Simulation summary

Formula	Symmetry	Functional	Remark	Formation energy referenced to the Pna21 phases of BiSbO₃ and InSbO₃ [meV per atom]
InBiSb2O6	Pc	r2SCAN+D4	doubtful: it includes the strain energy of another functional's geometry	25.75
InBi3Sb4O12	P1	WC	doubtful: it includes the strain energy of another functional's geometry	5.665
In₃BiSb₄O₁₂	P1	SevenNet-l3i5 (machine-learned potential)	doubtful: the cell and its end members may not have kept one structure	10.95